1. Sn4SSe3 [#6]: rev-vdW-DF2 average distance from Sn to its 3 nearest neighbors 2.781 Å
2. Co2Zn2O2TeSe [P3m1], 1 + 1 superlattice: LDA+U (remark: doubtful: the average over energy may be far from the value at the Fermi level itself, and can even change the other way) density of electronic states g(E) within roughly 0.4 eV on either side of the Fermi level 0.317 states/eV per atom
3. AuPbO2 [#194]: PBE V/N 19 A^3/atom
4. HfSiO4 [#65]: RPBE calculated band gap 2.0 eV [observed: HfSiO4 (amorphous): band gap = 6.0 eV]